First-principles data

We ran ωB97X-D3(BJ) on gaseous Ca(OH)⁻ (singlet, anion of: hydroxocalcium) and found that its Ca partial atomic charge (Hirshfeld) is -0.52 e and its OH group charge (Hirshfeld) is -0.48 e.
We ran ωB97X-D3(BJ) on gaseous CaH⁻ (singlet, anion of: calcium monohydride) and found that its Ca partial atomic charge (Hirshfeld) is -0.61 e and its H partial atomic charge (Hirshfeld) is -0.39 e.
When gaseous Ca(O2CH)2⁻ (doublet, anion of: bis(formato)calcium) is calculated with ωB97X-D3(BJ), the Ca partial atomic charge (Hirshfeld) is 0.07 e, the Hirshfeld charge on each formato ligand is -0.54 e, the Hirshfeld spin on Ca is 0.93 and the Hirshfeld spin population on each formato ligand is 0.03.
When gaseous CaH⁺ (singlet, cation of: calcium monohydride) is calculated with ωB97X-D3(BJ), the Ca partial atomic charge (Hirshfeld) is 1.26 e and the H partial atomic charge (Hirshfeld) is -0.26 e.